We ran PBEsol on Mg₂S₅TeZn₄ (P3) and found that its formation energy is -0.93 eV/atom.
We ran PBEsol on calcium ruthenium iron phosphide (CaRuFeP₂) (I4̄m2) and found that its density of states within about 0.2 eV of the Fermi level is 0.376 states/eV per atom, its shear modulus (Hill average) is 90.92 GPa, its Young's modulus (Hill average) is 217.3 GPa, its elastic constant C11 is 295.3 GPa, its elastic constant C12 is 106.2 GPa and its elastic constant C13 is 57.74 GPa.
We ran r2SCAN on IrMo4Al5 (P4/mmm) and found that its formation energy is -0.24 eV/atom.
We ran r2SCAN on BiS₃ScSe₂Sn₂ (Cm) (+3.6% (001) biaxial strain) and found that its electron effective mass is 0.23 m_e.
We ran rSCAN on Ta₅Nb₅Mn₂ intermetallic (Pmm2) (ordered Pmm2 structure with 52% unlike-atom pairs) and found that its computed band gap is 0.00 eV.
When zirconium vanadium nickel silicide (ZrVNi₂Si₄) (P4mm) is calculated with PBEsol, the volume is 13.5 Å³/atom.
When L12 ErPt₃ is calculated with PBEsol, the elastic constant C44 is 101.8 GPa, the largest spin moment on one atom is 2.754 μB, the Poisson's ratio (Hill average) is 0.314, the longitudinal speed of sound in a polycrystal is 4.064 km/s, the transverse speed of sound in a polycrystal is 2.116 km/s and the elastic Debye temperature is 276.5 K.
When B₂Co₉Ge₄ (I4̄2m) is calculated with SevenNet-0 (machine-learned potential), the volume is 10.8 Å³/atom.